First-principles data

adsorbed SiBr3N(CH3)2 on ZrSi2(021) (axes c < a < b) with Si termination by detailed balance with unit sticking on r2SCAN+rVV10//rev-vdW-DF2 (remark: the same calculation in rev-vdW-DF2 missed its lab check on binding energies) => log10 of the desorption rate constant in s⁻¹ (200 °C) 10.5, log10 of the desorption rate constant in s⁻¹ (300 °C) 11.8, log10 of the desorption rate constant in s⁻¹ (400 °C) 12.7
tetragonal Ti2CN (space group I4_1/amd, No. 141), chlorine diffusing interstitially, kick-out configuration with Cl in place of C at the energy minimum, transport along the fastest axis [001], 1 bar Cl2 atmosphere, hypothetical dilute solution with no compound forming by r2SCAN+rVV10 + harmonic transition-state theory on rescaled r2SCAN geometries and vibrations (remark: not checked against measurements; the lowest interstitial has a host atom off its site, which may take a high barrier to reach; in the undisturbed crystal it would dissolve less, bind to vacancies much more strongly and perhaps move faster; the small cell strains the interstitial, raising its energy; the small cell strains the saddle, raising its energy; a lower path may have been missed; reaching this path from the most stable site may cost more) => log10 of the permeability in atoms/(m s) (100 °C) -129.8, log10 of the permeability in atoms/(m s) (400 °C) -64.3, log10 of the permeability in atoms/(m s) (800 °C) -33.9
polar orthorhombic (Pca21) Hf0.5Zr0.5O2 with K on 6.25% of the cation sites and compensating vacancies on 4.69% of the O sites, 0 GPa, Hf15Zr15K2O61 quasirandom supercell, single configuration by HSE06 (remark: not checked against measurements; a more distorted form of the stress-free polar phase is lower) => calculated band gap (counting any defect levels) 5.15 eV
diamond cubic Si, selenium on a lattice site, uncharged defects, concentration 1×10^20 cm^-3 by r2SCAN + T-matrix and Boltzmann transport (remark: this method missed its lab check; rough, as its electronic state depends on the k-points; sensitive to a small gap between the defect's levels) => lattice thermal conductivity at 300 K (with only the defect's mass change) 98.7 W/(m K), lattice thermal conductivity at 300 K (with only the defect's force-constant change) 80.9 W/(m K)